DFT results

Crystal; Case; Theory; Magnitude of the imaginary wavenumber [1/cm]; d(B–Si) of the additional bond between the reactants [Å]; Mayer bond order of the extra boron–silicon bond connecting the two reactant fragments; net Hirshfeld charge on the first reactant moiety [e]
transition state for the gas-phase ligand-exchange reaction BH(CH3)2 + SiH4 → BH2CH3 + SiH3CH3; singlet path; ωB97X-D3(BJ); 175; 2.23; 0.36; -0.06